Calculated properties

PdCdTe (space group F-43m), (100)-oriented surface by DFT (PBE) -> work function 4.59 eV
PdBaGe3 (space group I4mm) by r²SCAN+rVV10 -> net moment 0.00 μB/atom
AuTh2Si3 (space group Imm2), (103)-oriented surface by r²SCAN+rVV10 -> surface energy 1.39 J/m2
bismuth magnesium titanate (space group R3), (01-12)-oriented surface by r2SCAN meta-GGA -> surface energy 0.72 J/m2
Ga2PdEr (space group Cmcm), (010)-oriented surface by RPBE -> adsorption energy of C by RPBE 2.30 eV
YAcS3 (space group Pnma), P on S's site by r²SCAN+rVV10, against HSE06's band edges -> defect's donor level, below the conduction-band bottom 2.01 eV, defect's acceptor level, above the valence-band top 1.47 eV, defect's deepest level, from the nearer band edge 1.47 eV
calcite (calcium carbonate) by r2SCAN meta-GGA -> density 2.71 g/cm³, energy above competing phases -223 meV/atom, cohesive energy 6.08 eV/atom; vs experimental value: density = 2.7 g/cm³ (calcite (Iceland spar), 290 K), cohesive energy = 2850 kJ/mol (standard enthalpy of atomization)
CsCd4P3 (space group P4/mmm) by r²SCAN+rVV10 -> net moment 0.00 μB/atom
LuNiGa4 (space group Cmcm) by r2SCAN meta-GGA -> density 8.70 g/cm³, energy above competing phases -2 meV/atom, cohesive energy 3.90 eV/atom, states at Fermi level 0.27 per eV per atom
TlTe (space group Fm-3m), (111) surface by DFT (PBE) -> work function 4.98 eV
AlY2Si2 (space group Immm) by r2SCAN meta-GGA -> net moment 0.00 μB/atom
GaNaP2S6 (space group P312) by optB86b-vdW -> density 2.67 g/cm³, energy above competing phases 17 meV/atom
GaSb:Zn ([Zn] = 10^20.53 cm⁻³, growth temperature 700 °C, anion share 0.5) by r²SCAN (remark: in holes, at the solubility limit) -> log10 of the doping limit per cm³ 20.72
CaBe2Ge2-type Ir2YSi2 by r2SCAN meta-GGA -> energy of formation -1.15 eV/atom
Cd2SnS4 (space group I-4) by HSE06+D3 -> energy of formation -0.60 eV/atom
La4Sn3Sb8 (space group C2/m), (40-1) surface by r²SCAN+rVV10 -> work function 4.19 eV
Sm3Sc3Pd2Pt (space group P-62m), interstitial H by r2SCAN meta-GGA -> binding energy of one added H atom 0.75 eV, volume that one added H atom takes up 1.1 Å³
Ca contact on GaAs(110) with 3 monolayers of Si in between by r²SCAN -> electron barrier 0.730 eV
CdPd2Sr2 (space group Immm), (011)-oriented surface by r2SCAN meta-GGA -> work function 3.14 eV
BaNa2Te2 (space group P-3m1), (01-13)-oriented surface by r²SCAN+rVV10 -> surface energy 0.38 J/m2
AlKSe2 (space group I-42d) by DD-RSH-CAM with spin-orbit coupling -> calculated excess of the least direct gap over the band gap by DD-RSH-CAM 0.00 eV
ZrRu2Sb (space group I4/mmm) by r2SCAN meta-GGA -> density 10.24 g/cm³, energy above competing phases 122 meV/atom, cohesive energy 5.70 eV/atom, states at Fermi level 0.30 per eV per atom
CuAlO2 with 50% CuGaO2, doped with 10^20.14 cm⁻³ Mg, grown at 900 °C with anion share 0.7 and copper share 1 and 10^−2 bar of hydrogen, annealed at 600 °C by r²SCAN (remark: hydrogen from H2 or its compound with the anion, whichever gives it the lower chemical potential) -> log10 of the holes per cm³ 19.28, log10 of the compensating charge per cm³ 13.49
LiTa2O6 (space group Cmmm) by r2SCAN meta-GGA -> energy of formation -2.70 eV/atom